Q: What does RPBE//rev-vdW-DF2 give for AlH3(N(CH3)3) adsorbed on Ru(0001) precovered with 3.1 Me-amd per nm² (1.59 nm² cell, Me-amd: N,N'-dimethylacetamidinate) (remark: the same calculation in rev-vdW-DF2 missed its lab check on clean surfaces)?
A: The adsorption energy (negative if bound) is 0.33 eV.

Task: estimate the HISS + one-dimensional multiphonon theory with HSE06 coupling result for the C-Cl pair (C_Si–Cl_i) in Si (silicon) (total magnetic moment 1 μB for q = 0 and 0 μB for q = -1, metastable configuration at q = 0) (remark: it has rearranged away from the named sites; such values missed their lab check badly, and real capture can be far faster).
Answer: direct multiphonon capture cross-section at 300 K (electron capture at charge 0) 2.1e-16 cm²

Task: estimate the r²SCAN result for an O atom (neighbours Zn at 1.96 Å (which has 4 O), In at 2.09 Å (5 O), Zn at 2.12 Å (5 O), In at 2.19 Å (4 O); 3.59 Å from the defect) at an O vacancy holding one H (charge 0; as H on metal; the missing O was bonded to 3 In; nearest metals In at 2.1 Å, In at 2.2 Å, In at 2.8 Å, In at 3.5 Å and Zn at 3.6 Å) in amorphous In-Zn mixed oxide with a molar In-to-Zn ratio of 1:5 (remark: a learned potential made the glass; it may ionize in a larger cell; this form is never the stable one in HSE06).
Answer: net s spin on the atom (in its PAW sphere) 0.006 electrons and net p spin on the atom (in its PAW sphere) 0.050 electrons

Task: estimate the HSE result for the Y-Zn pair (Y_Al–Zn_Al) in alpha-alumina in R-3c (charge +2, spin 3/2, about C1 symmetry, nucleus: O with 4 Al at 1.88 to 2.04 Å, 2.45 Å from the atom with the most spin) (remark: the ground state is unsure).
Answer: principal ¹⁷O hyperfine value (smallest in size) 1.13 MHz, principal ¹⁷O hyperfine value (middle in size) 1.29 MHz, principal ¹⁷O hyperfine value (largest in size) -24.4 MHz and core-polarization part of the isotropic ¹⁷O hyperfine coupling 7.11 MHz

Q: What does optB88-vdW//rev-vdW-DF2 give for the bond-breaking step that turns adsorbed SiCl2F2 into adsorbed SiCl2F plus fluorine adatom on Co/Si-terminated CoSi2(110) (remark: the same calculation in rev-vdW-DF2 missed its lab check; DFT didn't follow the whole path)?
A: The activation barrier from the adsorbed reactant is 0.93 eV and the energy of the transition state relative to the gas-phase reactant is 0.49 eV.

Task: estimate the HSE result for a Zn atom (bonded to 3 O at 1.86 to 1.93 Å; 2.6 Å from the defect's centre; 1.1 Å into the amorphous InGaZn4O7 from the interface) at an O vacancy (charge +2; 2.2 Å into the amorphous InGaZn4O7 from the interface) in a stack of amorphous Al2O3 on amorphous InGaZn4O7 (remark: one small model of the interface).
Answer: intrinsic-atomic-orbital (IAO) charge of Zn (ground state) 1.50 e

Q: What does r²SCAN give for the B-Ti pair (B_Mg–Ti_Mg) in MgO (magnesium oxide) (energetically preferred configuration in each charge state) (remark: not checked against measurements)?
A: The lowest principal value of the elastic dipole (positive if it expands the crystal) (charge +3, Fermi level at the valence band top) is 3.9 eV, the middle principal value of the elastic dipole (positive if it expands the crystal) (charge +3, Fermi level at the valence band top) is 6.2 eV and the highest principal value of the elastic dipole (positive if it expands the crystal) (charge +3, Fermi level at the valence band top) is 12.0 eV.

Task: estimate the optB88-vdW on rev-vdW-DF2 geometries result for an ordered monolayer of the phosphonic acid C10H6F17O3P (R-PO(OH)2 → RPO3H* + H*, R = 1H,1H,2H,2H-perfluorodecyl, H* on a surface anion) on adsorbate-free rutile-type SnO2(110) (molecular coverage 3.11 nm⁻², 2 per periodic cell) (remark: this kind of calculation missed its lab check; sensitive to the slab's thickness; such changes were mostly too negative; a proton has passed between the heads, so the equation gives their average form).
Answer: change in work function on coating (the step in the vacuum level, with no band bending) -0.17 eV

Q: What does r²SCAN give for Sn on Zr's site in monoclinic ZrO2 in P21/c (net spin 0 μB at charge 0 and 1 μB at charge -1) (remark: one charge is never the lowest (negative U); the host also self-traps holes; such energies were too low in their lab check)?
A: The vertical emission energy if radiative (hole capture at charge -1) is 2.85 eV.

Task: estimate the r2SCAN on r2SCAN+rVV10 geometries result for intact adsorbed BCl3 on HfO2 (amorphous, 6.7 surface F per nm²) (coverage 0.84 × 10¹⁴ cm⁻²) (remark: one small patch, and a learned potential made the glass; the surface is metastable, as it has a lower form).
Answer: shift of the vacuum level by the adsorbate (relative to the adsorbate-free surface) 0.44 eV

Q: What does rev-vdW-DF2 give for the dissociation of adsorbed CH3CHCHN(CH3)CH3 into adsorbed N(CH3)2 and CH3CHCH on Ni/Si-terminated NiSi(010) (lattice parameters b < a < c)?
A: The C-N distance in the transition state (breaking bond) is 2.26 Å, the magnitude of the transition state's imaginary frequency (rigid slab) is 256 cm-1, the net Bader charge on the adsorbate in the transition state is -1.52 e and the zero-point correction to the forward barrier is -0.16 eV.

Q: What does ωB97M-V//ωB97X-D3(BJ) give for the gas-phase dissociative electron attachment e⁻ + Co(CO)2(NO)(SMe2) → Co(CO)(NO)(SMe2)⁻ + CO (remark: not checked against measurements; spin-contaminated)?
A: The thermochemical threshold energy at 0 K is 0.56 eV.

Q: What does harmonic transition-state theory on RPBE//rev-vdW-DF2 give for the reaction Rh(acac)* + O* → Rh* + CH3C(O)2CHC(CH3)O* on Rh(100) (acac: acetylacetonate)?
A: The log10 of the forward rate constant in s⁻¹ (200 °C, per site at unit coverages) is -3.1, the log10 of the forward rate constant in s⁻¹ (300 °C, per site at unit coverages) is -0.4, the log10 of the forward rate constant in s⁻¹ (400 °C, per site at unit coverages) is 1.5 and the log10 of the backward rate constant in s⁻¹ (300 °C, per site at unit coverages) is 5.9.

Task: estimate the HSE06 ΔSCF result for an O atom (bonded to 3 Al at 1.77 to 1.95 Å; 2.9 Å from the defect's centre; 2.7 Å into the amorphous Al2O3 from the interface) at an O vacancy with added S (charge 0; 5.3 Å into the amorphous Al2O3 from the interface) in a stack of all-amorphous Al2O3-on-InGaZnO4 stack (remark: atoms' shifts narrowly missed their lab check; one small model of the interface).
Answer: core-level O 1s binding-energy shift (relative to the same atom without the defect) -0.23 eV

Q: What does HISS + one-dimensional multiphonon theory with HSE06 coupling give for the vacancy-H pair (V_In–H_i) in InGaZnO4 (IGZO) in P2/m (ordered cation arrangement, at the In site with 6 O nearest neighbours, mean distance 2.19 Å, net magnetization 2 μB in charge state +2 and 1 μB in charge state +1) (remark: the same atoms are lower as another defect; one vibration describes it poorly; other routes probably dominate; such values missed their lab check badly, and real capture can be far faster)?
A: The direct multiphonon capture cross-section at 300 K (hole capture at charge +1) is 1.9e-22 cm².

Q: What does HISS give for a single O2 molecule in an interstitial position in amorphous 1:1 In-Zn oxide (at a site beside a void where it rests at charge 0 as a triplet O2 molecule, with O bonded to no metal, and O bonded to In at 2.41 Å, In at 2.62 Å) (remark: a learned potential made the glass; not checked against measurements, and a related check on crystals missed; one site in one model)?
A: The effective correlation energy U is 1.04 eV.

Task: estimate the PBEsol ΔSCF on r2SCAN+rVV10 geometries result for a Si atom (in C5H13O2Si; bonded to 2 O and C, and to W of the surface) of reacted Si(nPr)(OMe)3 (split into C5H13O2Si (on W) and CH3O (on W)) on bare W(110) (coverage 0.67 per nm²) (remark: not checked against measurements; other products may be lower).
Answer: core-level Si 2p3/2 binding-energy shift (relative to Si bonded to 3 O and C in gaseous Si(nPr)(OMe)3, after adding the adsorbate-free surface's work function) -1.28 eV

Q: What does HSE06-D3(BJ)//r2SCAN+rVV10 give for the etch step (*O)3Si(OH) + HF(g) + NH3(g) → (*O)2SiF(OH) + *OH + NH3(g) (HF breaking the Si-O back bond, with NH3 as the proton's relay) on a-SiO2 slab carrying 1.4 free OH per nm² of surface (initial d(Si-O) = 1.62, 1.64, 1.64, 1.66 Å at the reacting Si, 1.66 Å bond broken, cell area 1.45 nm²) (remark: one patch of a glass that a learned potential made; one site of one small amorphous model; the surface is metastable, as it has a lower form)?
A: The theoretical gap of the thin slab with its surface states (before the step) is 6.89 eV, the highest occupied level of the slab (before the step, relative to vacuum) is -8.95 eV, the lowest unoccupied level of the slab (before the step, relative to vacuum) is -2.05 eV, the theoretical gap of the thin slab with its surface states (after the step, with any gaseous product gone) is 7.11 eV, the highest occupied level of the slab (after the step, with any gaseous product gone, relative to vacuum) is -8.58 eV and the lowest unoccupied level of the slab (after the step, with any gaseous product gone, relative to vacuum) is -1.48 eV.

Q: What does r²SCAN give for Sc at the Σ13 (431)[-111] STGB in bcc Mo (Γ = 1/1.01 atoms/nm²) (remark: only its sign was checked against measurements)?
A: The Rice-Wang change in the work of separation per solute atom (negative if embrittling) (solute left where the cleavage finds it) is -0.36 eV and the change in the work of separation per area (solute left where the cleavage finds it) is -0.06 J/m².

Q: What does PBEsol ΔSCF on r2SCAN geometries give for an O atom (bonded to 1 Si at 1.66 Å and 1 Ta at 1.92 Å with an angle of 141°; 2.7 Å from the defect's centre; 2.2 Å into the amorphous SiO2 from the electrode's outer plane) at interstitial N (2.0 Å into the amorphous SiO2 from the electrode's outer plane) in a stack of amorphous SiO2 between TaN(001) electrodes with 4.0 more O per nm² (remark: atoms' shifts narrowly missed their lab check; one small model of the interface; atoms move off their sites; the shift's zero is unsure by a few tenths of an eV)?
A: The core-level O 1s binding-energy shift (relative to the mean line 3 to 5.5 Å from the metal in the amorphous SiO2 without the defect) is -1.79 eV, the initial-state part of the O 1s shift (relative to the mean line 3 to 5.5 Å from the metal in the amorphous SiO2 without the defect) is -0.19 eV and the final-state (screening) part of the O 1s shift (relative to the mean line 3 to 5.5 Å from the metal in the amorphous SiO2 without the defect) is -1.60 eV.

Q: What does HISS give for Cu on La's site in hexagonal La2O3 in P-3m1 (net spin 2 μB at charge +2 and 1 μB at charge +1) (remark: it has rearranged away from the named sites; the same atoms are lower as another defect)?
A: The mass-weighted displacement ΔQ between the charge states (+2/+1) is 3.75 amu^½ Å and the largest displacement of an atom between the charge states (+2/+1) is 0.19 Å.

Q: What does r²SCAN give for S at the Ir(111)/TaN(0001) coincidence interface with Ta-terminated WC-type TaN (site of lowest segregation energy, one solute atom per 1.02 nm², near-coincidence match of 16:13 surface cells, in-plane rotation 13.9°, misfit accommodated by straining TaN 2.7% and 2.7%) (remark: an idealized interface, with no sites tried inside the TaN)?
A: The Bader charge of the S solute is -0.82 e.

Q: What does GGA-PBEsol give for antipolar orthorhombic (Pbca) HfO2 with La on 12.5% of the cation sites and compensating vacancies on 3.12% of the O sites (clamped to the polar phase's (001) plane at 0% biaxial strain, in its own lowest orientation, one quasi-random Hf28La4O62 cell) (remark: not checked against measurements)?
A: The shortest edge of the pseudocubic cell is 5.091 Å, the middle edge of the pseudocubic cell is 5.131 Å and the longest edge of the pseudocubic cell is 5.261 Å.

Task: estimate the r2SCAN+rVV10 result for an ordinary Si-Si bond near the interface between SiO2 and Si(001) (model 2) (1.9 Å into the Si from interface 1, total charge 0, reaction: Si-Si + NH3 → Si-NH2 + H-Si) (remark: one path at one site in one model; an end point may not be fully relaxed; more than one step, with one saddle converged; not checked against measurements).
Answer: energy of the transition state relative to the neutral site alone and NH3 in the gas 1.71 eV